Simulation summary

Measurements on ZnO (P63mc) find an ionisation energy of 7.82 eV (photoemission threshold). With GGA-PBEsol, we obtain for the (100) BCT-zinc(II) oxide surface (11.0 Å thick film) an E_vac − E_VBM of 5.69 eV.